the barium copper silicide BaCuSi$_{2}$ (Cmcm) was studied in DFT (LDA) (remark: doubtful: it includes the strain energy of another functional's geometry), where its formation energy equals -0.34 eV/atom.

Au$_{5}$PS$_{4}$Cl$_{2}$ (Cm) was studied in DFT-PBEsol, where its formation energy equals -0.06 eV/atom.

Pb2HgSeTe2 (I4/mmm) was studied in PET-OMat-S (machine-learned potential), where its formation energy equals -0.27 eV/atom.

the Co-Cu-Ni compound Co$_{2}$Cu$_{2}$Ni$_{3}$ (Cm) was studied in DFT-PBEsol, where its formation energy equals 0.08 eV/atom.

the Pd-Ni-Cu-In compound PdNi$_{4}$Cu$_{4}$In$_{3}$ (P3m1) was studied in DFT-PBEsol, where its formation energy equals -0.03 eV/atom.

TiHf$_{2}$S$_{2}$Se$_{4}$ (P$\bar{3}$m1) was studied in r²SCAN+rVV10, where its formation energy equals -1.52 eV/atom.

the magnesium tin oxide MgSnO$_{3}$ (R32) was studied in DFT (r2SCAN) (remark: doubtful: it includes the strain energy of another functional's geometry), where its formation energy equals -2.34 eV/atom.

the tin niobium molybdenum sulfide SnNbMoS$_{6}$ (P3m1) was studied in SOGGA (remark: doubtful: it includes the strain energy of another functional's geometry), where its formation energy equals -0.66 eV/atom.

Within DFT-PBEsol, the copper tin antimonide Cu$_{2}$SnSb (Amm2) is found to have a formation energy of 0.03 eV/atom.

the tungsten cobalt germanide WCoGe (Pnma) was studied in DFT (r2SCAN), where its formation energy equals 0.07 eV/atom.

Al2Ga3As5 (Imm2) was studied in SG4, where its formation energy equals -0.31 eV/atom.

Sn$_{2}$Ge$_{6}$Se$_{6}$TeS (Imm2) was studied in DFT (r2SCAN), where its formation energy equals -0.18 eV/atom.